Calculated properties

glauberite sodium calcium sulfate was studied in DFT (r2SCAN), where its frequency of the highest polar LO mode equals 1222 cm^-1.
Within DFT (r2SCAN), monoclinic neodymium disulfide (space group P2_1/c) is found to have a frequency of the highest polar LO mode of 306 cm^-1.
Within r2SCAN and r2SCAN+rVV10, monoclinic AgYTeSe (space group P2_1) is found to have a frequency of the highest polar LO mode of 218 cm^-1.
Within r2SCAN and r2SCAN+rVV10, trigonal Zn4CdTe5 (space group P3m1) is found to have a frequency of the highest polar LO mode of 205 cm^-1. Experimentally, Cd0.2Zn0.8Te (alloy, F-43m) has a zone-centre LO phonon of 154 cm⁻¹ (single crystal, 293 K, gap mode of Cd, not main mode, IR reflectivity).
Within DFT (r2SCAN), monoclinic CsSb2F7 (space group C2/c) is found to have a frequency of the highest polar LO mode of 570 cm^-1.
orthorhombic bismuth selenide chloride (space group Pnma) was studied in r2SCAN and r2SCAN+rVV10, where its frequency of the highest polar LO mode equals 219 cm^-1.
Within DFT (r2SCAN), ErScS3 (space group Pnma) is found to have a frequency of the highest polar LO mode of 406 cm^-1.
Within r2SCAN and r2SCAN+rVV10, monoclinic Li3TeO4H (space group P2_1/m) is found to have a frequency of the highest polar LO mode of 3783 cm^-1.